cubic Hf7Te (space group Fm-3m, no. 225) | BEEF-vdW | formation energy: -0.1 eV per atom